Simulation summary

The mean spectrum of 8 random O atoms in amorphous In-Ga-Zn oxide (In:Ga:Zn = 2:2:1) (defect-free, quenched sample 3, 1 eV broadening, energy scale calibrated to ZnO's measured peak) was studied in LAK with a full core hole on r2SCAN geometries (remark: not checked against measurements; a learned potential made the glass), where its O K-edge absorption cross section at the 1st of 2 peaks equals 0.94 Mb and its cross section at the 2nd of 2 maxima in the O K-edge NEXAFS equals 0.67 Mb. amorphous Ta36Si14N50 with one added Mo atom (relaxed from the largest voids, mean over sites) was studied in RPBE on r2SCAN geometries (remark: not checked against measurements; a learned potential made the glass; the glass settled further at some sites), where its solution energy referenced to bulk Mo equals 0.77 eV. gaseous Ge(NMe2)3 (name: tris(dimethylamido)germanium) was studied in ωB97M-V//ωB97X-D3(BJ), where its N(2p) character of the hole left by vertical ionisation equals 41 %, its Ge(4p) character of the hole left by vertical ionisation equals 27 %, its Ge(4s) character of the hole left by vertical ionisation equals 16 %, its H(1s) character of the hole left by vertical ionisation equals 7 %, its C(2p) character of the hole left by vertical ionisation equals 4 % and its RMS radius of the vertically ionized orbital equals 2.1 Å. Au_5 supported on CH3-passivated Si(111), every top-layer Si atom capped by a single CH3 (lowest form found, unreacted with the surface) was studied in rev-vdW-DF2 (remark: the same calculation in r2SCAN+rVV10 missed its lab check; a larger cell may hold a lower, longer shape), where its energy per atom above the bulk-metal reference equals 1.47 eV, its E_bind per atom, free-atom reference (positive = stable) equals 1.90 eV and its energy required to break up into separate 3- and 2-atom clusters on the surface equals 1.79 eV. Within hybrid DFT (HSE06), interstitial H in amorphous InGaZnO4 of low density (5.53 g/cm³) (mean over 4 sites with 2 Zn around the site) (remark: a learned potential made the glass; not checked against measurements; in r2SCAN it would probably ionise first at some sites) is found to have a ΔE‡ of the lowest-barrier H hop among metals, defect charge -1 of 0.83 eV. Within DFT-PBEsol, a rutile TiO2 supercell (8 formula units) with 1 Al substituting for Ti and 1 F for O (lowest arrangement found, (101) film clamped to the lattice of MoO2, space group P1, the ideal rutile cell's axes, single domain at 0 K and fixed strain) (remark: the same calculation in r2SCAN+rVV10 missed its lab check; functionals disagree on how polar it is; for one orientation of the dopants; the cell is polar, so this may be a frozen ferroelectric's response; r2SCAN+rVV10 missed a lab check of how strain shifts anatase's soft mode; undoped rutile TiO2 comes out much too soft) is found to have a polarisation response to a 1 MV/cm field normal to the film, in the more polarisable sense of 9.42 μC cm⁻² and an energy stored per unit volume at a through-thickness field of 1 MV/cm of the softer polarity of 4.88 J/cm³. Within B3LYP-D4/C-PCM with no outer waters, the [RuF3(H2O)3] species in an aqueous medium (octahedral, doublet) is found to have a shortest Ru–F bond length of 1.952 Å, a largest ruthenium–fluorine bond distance of 1.977 Å, a length of the shortest Ru–OH₂ bond of 2.095 Å and a longest Ru–O(H2O) bond of 2.108 Å. Within DFT (r2SCAN), an isolated 0.63 nm thick (001) slab of IrSi (Pnma, no. 62) (8 atomic layers, both faces Si-terminated and cut 0.89 Å above the next Ir layer, 300 K, current along [100]) (remark: not checked against measurements) is found to have a Sharvin conductance per unit width of 1.74 G₀/nm, a ballistic conductance normalised to cross-sectional area of 0.215 ×10¹⁵ S/m², a specific ballistic conductance (G/A) divided by its bulk value of 1.14 and a conductivity ratio σ/σ_bulk assuming equal, constant relaxation times of 1.44. Within rev-vdW-DF2 on r2SCAN+rVV10 geometries, single Co atom on unsupported graphene with a six-carbon pore, one hexagon in size, whose 6 pore-edge atoms are substituted by O (remark: not checked against measurements; assumes that the spin changes freely) is found to have a permeation barrier across the sheet, referenced to the landing site of 0.82 eV. manganese-doped tetragonal ZrO2 (space group P42/nmc) with Mn on 6.25% of its cation sites and compensating vacancies on 3.12% of its O sites (stress-free, one quasi-random Zr30Mn2O62 cell) was studied in r2SCAN+rVV10 (remark: this method missed its lab check), where its mean static dielectric constant at fixed strain equals 40.4, its lowest principal static κ at fixed strain equals 20.6, its intermediate principal static dielectric constant at constant strain equals 48.7 and its largest principal static dielectric constant at fixed strain equals 52.0. Within harmonic transition-state theory on r2SCAN+rVV10//rev-vdW-DF2, cleavage of chlorine from surface-bound SiHCl2, with SiHCl and Cl both staying adsorbed, on NiSi2(111) terminated by silicon (remark: the same calculation in rev-vdW-DF2 missed its lab check on barriers) is found to have a log10 of the forward rate constant in s⁻¹ at 200 °C of 3.5, a log10 of the forward rate constant in s⁻¹ at 300 °C of 5.0, a log10 of the forward rate constant in s⁻¹ at 400 °C of 6.1 and a log10 of the reverse rate constant in s⁻¹ at 300 °C, per site at unit coverages of 4.8. the reaction RuO(dmbd)* → Ru(dmbd)* + O* on Ru(10-15) (dmbd: 2,3-dimethylbutadiene) was studied in r2SCAN+rVV10//rev-vdW-DF2 (remark: this method puts whole depositions too far uphill), where its reaction energy E_rxn, non-interacting separate adsorbates equals -0.49 eV. Within RPBE on rescaled r2SCAN geometries, a free-standing 1.2 nm diameter [100] nanowire of TaP (I41md) (24 atoms per repeat, as Ta12P12, 300 K, current along the wire) (remark: not checked against measurements; functionals differ widely on its moments; another spin state competes; the k-mesh may miscount a channel) is found to have a ballistic conductance G with a rigid -0.2 eV shift of the Fermi level of 4.72 G₀, a ballistic conductance G with a rigid -0.1 eV shift of the Fermi level of 5.51 G₀, a ballistic conductance G with a rigid +0.1 eV shift of the Fermi level of 5.36 G₀ and a ballistic conductance G with a rigid +0.2 eV shift of the Fermi level of 5.36 G₀. The reaction [C6H6N]* + Hf(NMe2)4 → NMe2* + [C6H6N]Hf(NMe2)3 (Hf(NMe2)4 = tetrakis(dimethylamido)hafnium) at a full inhibitor layer of aniline (bound by aniline + OH* → C6H6N* + H2O; 2.7 per nm²) on amorphous MoO3, OH coverage 4.1 nm⁻² (native MoOx model) (1.46 nm² cell) was studied in optB88-vdW//r2SCAN+rVV10 (remark: not checked against measurements; a structure isn't fully relaxed; one patch of a glass that a learned potential made), where its reaction energy before product desorption, relative to the separated reactants equals -1.10 eV. The point defect C_Si in quartz (SiO2) (P3221, no. 154) (net spin 1 μB at charge +1 and 0 μB at charge 0) was studied in hybrid DFT (HSE06) (remark: one vibration describes it poorly; from an extrapolated curve; such barriers missed their lab check, and real ones can be far lower), where its classical barrier for hole capture at charge state 0 (configuration-coordinate diagram) equals 0.51 eV and its Marcus barrier height for hole trapping at the defect with charge 0 equals 0.29 eV. A Ga atom (bonded to 4 O; 3.84 Å from the defect) at interstitial H (charge +1; as a hydroxyl; nearest metals Ga at 2.4 Å, Zn at 2.6 Å, Zn at 2.8 Å, Ga at 2.8 Å and In at 3.0 Å) in amorphous mixed oxide of indium, gallium and zinc in the atomic proportions 1:1:2 was studied in HSE06 on r2SCAN geometries (remark: such values missed their lab check; a learned potential made the glass; the sign means little, as η is near 1), where its ⁷¹Ga C_Q equals 19.0 MHz. the gas-phase reaction Al(CH3CH(CH2)CH3)2Cp → Al(CH3CH(CH2)CH3)(CH3)Cp + CH3CHCH2 was studied in CCSD(T)//PBE0-D3(BJ) (remark: the same calculation in ωB97M-V missed its lab check on main-group barriers; a bond opens before this saddle, over an unknown barrier), where its transition-state enthalpy relative to reactants at 298 K, one step equals 181.6 kJ mol⁻¹. A Ga atom (bonded to 4 O; 2.90 Å from the defect) at an O vacancy holding one H (charge +1; as H on metal; the missing O was bonded to 1 In, 1 Ga and 2 Zn; nearest metals Zn at 2.0 Å, Zn at 2.0 Å, In at 2.5 Å, Ga at 2.9 Å and Ga at 3.2 Å) in amorphous In-Ga-Zn oxide (In:Ga:Zn = 3:1:2) was studied in DFT (r2SCAN) (remark: such values missed their lab check; a learned potential made the glass), where its ⁷¹Ga C_Q equals 20.0 MHz and its quadrupolar asymmetry parameter ηQ equals 0.28. Within rev-vdW-DF2//r2SCAN+rVV10, H2S adsorbed on hydroxylated tetragonal SrTiO3(001), SrO-ended, with 3.3 OH that bridge two Sr and 3.3 lattice OH per nm² (coverage 0.83 per nm², intact) (remark: not checked against measurements; the real surface's reconstruction is left out; the surface is metastable, as it has a lower form; at best metastable, as a reacted form is lower in r2SCAN+rVV10) is found to have an adsorption energy E_ads (negative = exothermic) of -0.60 eV. Within rev-vdW-DF2, a 5-atom Bi cluster on the bare m-HfO2(-111) surface (lowest form found, unreacted with the surface) (remark: the same calculation in r2SCAN+rVV10 missed its lab check) is found to have an Eb/n relative to isolated adatoms (positive = attractive) of 1.32 eV, an energy to remove one atom from the cluster as an isolated adatom of 0.88 eV, an E_bind per atom, free-atom reference (positive = stable) of 2.39 eV and an energy required to break up into separate 3- and 2-atom clusters on the surface of 0.99 eV. Within DFT-PBEsol, antipolar orthorhombic (Pbca) HfO2 with Gd on 12.5% of the cation sites and Nb on 12.5% of the cation sites (stress-free, one quasi-random Hf24Gd4Nb4O64 cell) (remark: not checked against measurements) is found to have a shortest lattice parameter of the pseudocubic cell of 5.021 Å, a second-longest pseudocubic lattice parameter of 5.079 Å and a long-axis lattice parameter of the pseudocubic cell of 5.239 Å. the gas-phase reaction B(NEtMe)3 → B(NHMe)(NEtMe)2 + C2H4 was studied in PBE0-D3(BJ), where its magnitude of the imaginary frequency at the transition state equals 642 cm-1, its breaking C-H bond length in the transition state equals 1.774 Å, its breaking N-C bond length in the transition state equals 1.575 Å and its TS N-H bond distance (bond being made) equals 1.112 Å. layered hexagonal AlN alloyed with Ca and Hf (12.5% and 12.5% of the cation sublattice, respectively), flat layers imposed (stress-free, one quasi-random Al36Ca6Hf6N48 cell) was studied in DFT (r2SCAN) (remark: not checked against measurements), where its energy referenced to the wurtzite polymorph equals 175.1 meV per formula unit. indium impurity at the CSL Σ3 (111)[1-10] symmetric tilt boundary in face-centred cubic copper (one solute atom per 0.66 nm²) was studied in RPBE (remark: only its sign in r2SCAN was checked against measurements), where its Rice-Wang ΔW_sep per solute, most favorable free-surface site on either side of the fracture (< 0 embrittling) equals -1.04 eV.